1. P63/mmc Ti(0001) on P42/mnm TaO2(100): r²SCAN+rVV10 work of separation (WoS) 4.18 J/m², minimum distance across the interface d_min 2.03 Å, contact potential difference V_CPD 0.466 eV
2. SrF2 (111) [Fm-3m]/Sr3SiO5 (101) [P4/ncc]: r²SCAN+rVV10 work of separation (WoS) 1.01 J/m², minimum distance across the interface d_min 2.27 Å, interfacial dipole -0.975 eV